Computed values

| Formula | System | Method | Remark | Result |
|---|---|---|---|---|
| parallel bilayer of CdI2-type ZnBr2 on GaSe in AbbA CaB stacking | site letters run upward, cations lowercase and anions uppercase, layers constrained to equal in-plane lattice constants | r2SCAN+rVV10 | not checked against measurements | E_rel vs. AbbA BcA stacking 1.63 meV per unit cell; interlayer separation measured between the facing planes of atoms 3.318 Å; out-of-plane potential difference (top minus bottom, in vacuum) 87.1 mV; interlayer breathing mode of rigid layers 25.6 cm⁻¹; interlayer charge transfer (electrons moved from the lower to the upper layer) -2.27 ×10¹² cm⁻² |
| HfSSe-on-GaSe bilayer, AbbA CaB stacked, with the HfSSe layer ordered Se-Hf-S upward | site letters run upward, cations lowercase and anions uppercase, layers constrained to equal in-plane lattice constants | LDA | not checked against measurements | E_rel vs. AbbA BcA stacking 18.07 meV per unit cell; interlayer separation measured between the facing planes of atoms 3.082 Å; out-of-plane potential difference (top minus bottom, in vacuum) 93.9 mV; wavenumber of the rigid-layer shear mode 11.3 cm⁻¹; interlayer breathing mode of rigid layers 26.7 cm⁻¹ |